We ran r2SCAN with semicore states on a Zn atom (bonded to 4 O at 1.93 to 1.96 Å) in InGaZnO$_{4}$ (amorphous) (melt-quench model no. 5, without defects) (remark: such values missed their lab check; a learned potential made the glass) and found that its quadrupole coupling C_Q of ⁶⁷Zn is -13.3 MHz.

We ran LAK on r2SCAN geometries on a Zn atom (with a share of the trapped electrons; neighbours O at 1.93, 2.08 and 2.13 Å; nearest metal Zn at 2.46 Å; 1.64 Å from the defect) at an O vacancy holding one H (charge -1; as H on metal; the missing O was bonded to 1 In and 3 Zn; nearest metals Zn at 1.6 Å, Zn at 1.8 Å, In at 2.0 Å, Zn at 2.2 Å and Zn at 3.1 Å) in amorphous InGaZnO_x (In/Ga/Zn molar ratio 5/1/6) (remark: such values missed their lab check; a learned potential made the glass; it may ionize in a larger cell; metals trap two of the electrons, and in HSE06 such forms are almost never as stable as charge +1) and found that its quadrupole coupling C_Q of ⁶⁷Zn is -17.7 MHz and its field-gradient asymmetry η is 0.83.

We ran DFT (r2SCAN) on a Zn atom (bonded to 4 O; 2.56 Å from the defect) at interstitial H (charge +1; as a hydroxyl; nearest metals Zn at 2.4 Å, Zn at 2.4 Å, Zn at 2.6 Å, Zn at 2.8 Å and Zn at 2.8 Å) in amorphous Ga-Zn mixed oxide with a molar Ga-to-Zn ratio of 1:5 (remark: such values missed their lab check; a learned potential made the glass; includes a lasting rearrangement of the glass) and found that its quadrupole coupling C_Q of ⁶⁷Zn is -22.1 MHz and its field-gradient asymmetry η is 0.52.

We ran HSE06 on r2SCAN geometries on a Zn atom (neighbours O at 1.98, 1.98 and 2.06 Å; H at 1.64 Å; nearest metal Zn at 2.88 Å; 1.64 Å from the defect) at an O vacancy holding two H (charge 0; as two H on metals; the missing O was bonded to 1 In and 3 Zn; nearest metals Zn at 2.1 Å, Zn at 2.1 Å, Zn at 2.3 Å, In at 2.3 Å and Zn at 3.2 Å) in amorphous In-Zn oxide (In:Zn = 1:3) (remark: such values missed their lab check; a learned potential made the glass) and found that its quadrupole coupling C_Q of ⁶⁷Zn is 20.0 MHz and its field-gradient asymmetry η is 0.60.